Computed values

Crystal & Space group & Method & V/N [A^3/atom] \\
\hline
HfIrNi & P2$_1$/m & PET-OMat-S (machine-learned potential) & 15.8 \\